Calculated properties

ωB97M-V//ωB97X-D3(BJ) gives gaseous TaF4(py) (name: tetrafluoro(pyridine)tantalum) (remark: not checked against measurements) an adiabatic ionization potential of 6.05 eV.
PBE0-D3(BJ)//ωB97X-D3(BJ) predicts that gaseous GaMe2(nBu) (name: butyldimethylgallium) (remark: not checked against measurements) has an adiabatic ionization potential of 7.79 eV.
PBE0-D3(BJ)//ωB97X-D3(BJ) predicts that gaseous RhO3 (name: rhodium trioxide) (remark: not checked against measurements; a ground state's spin is unsure) has an adiabatic ionization potential of 11.25 eV.
PBE0-D3(BJ)//ωB97X-D3(BJ) predicts that gaseous TiFCl3 (name: trichlorofluorotitanium) (remark: not checked against measurements) has an adiabatic ionization potential of 11.29 eV, an electron affinity at the fixed neutral geometry of 2.05 eV, an EA_ad of 2.65 eV and a vertical detachment energy (VDE) of the anion of 3.18 eV.
ωB97M-V//ωB97X-D3(BJ) predicts that gaseous MnI(CO)4 (name: tetracarbonyliodomanganese) (remark: not checked against measurements; far from the other functionals; a ground state's spin is unsure) has an adiabatic ionization potential of 7.39 eV.
ωB97M-V//ωB97X-D3(BJ) gives gaseous CHBrI2 (name: bromodiiodomethane) (remark: not checked against measurements) an adiabatic ionization energy (AIE) including structural rearrangement of the cation of 9.16 eV, an electron affinity at the fixed neutral geometry of 0.61 eV, an EA_ad of 1.42 eV and a vertical detachment energy (VDE) of the anion of 2.59 eV.
PBE0-D3(BJ)//ωB97X-D3(BJ) gives gaseous Zr(NH2)2 (name: diamidozirconium) (remark: not checked against measurements; a ground state's spin is unsure) an adiabatic ionization potential of 5.92 eV, an electron affinity at the fixed neutral geometry of 0.37 eV and an EA_ad of 0.45 eV.
r2SCAN-D4//ωB97X-D3(BJ) gives gaseous NH2Br (name: bromoamine) (remark: not checked against measurements) an adiabatic ionization potential of 9.20 eV, an adiabatic electron affinity (optimised anion fragmented but still loosely held together) of 1.68 eV and a vertical detachment energy (VDE) of the anion as a loosely bound fragment complex of 3.67 eV.
PBE0-D3(BJ)//ωB97X-D3(BJ) predicts that gaseous TiCl2I (name: dichloroiodotitanium) (remark: not checked against measurements) has an adiabatic ionization potential of 8.71 eV and an EA_ad of 2.25 eV.
ωB97M-V//ωB97X-D3(BJ) predicts that gaseous C4H2F5 (SMILES F[C]1CC(F)(F)C1(F)F) (remark: not checked against measurements) has an adiabatic ionization potential of 8.82 eV.
CCSD(T)//ωB97X-D3(BJ) gives gaseous CrBr4 (name: chromium tetrabromide) (remark: not checked against measurements; a large triples correction; a ground state's spin is unsure; spin-contaminated) an adiabatic ionization potential of 9.48 eV.
CCSD(T)//ωB97X-D3(BJ) predicts that gaseous CrO2H2 (name: dihydridodioxochromium) (remark: not checked against measurements; a large triples correction; spin-contaminated) has an adiabatic ionization energy (AIE) including structural rearrangement of the cation of 8.27 eV.
r2SCAN-D4//ωB97X-D3(BJ) predicts that gaseous B(NCO)3 (name: tris(isocyanato)borane) (remark: not checked against measurements) has an adiabatic ionization potential of 10.43 eV, an EA_ad of 0.76 eV and a vertical detachment energy (VDE) of the anion of 1.55 eV.
ωB97M-V//ωB97X-D3(BJ) gives gaseous GaMe(GeH3) (name: (germyl)(methyl)gallium) (remark: not checked against measurements) an adiabatic ionization potential of 6.01 eV.
B2GP-PLYP-D3(BJ)//ωB97X-D3(BJ) gives gaseous BH2(NEt2) (name: (diethylamino)borane) (remark: not checked against measurements) an adiabatic ionization potential of 8.87 eV.
ωB97M-V//ωB97X-D3(BJ) predicts that gaseous Ru(CO)3(NCMe) (name: (acetonitrile)tricarbonylruthenium) (remark: not checked against measurements; far from the other functionals) has an adiabatic ionization potential of 6.21 eV.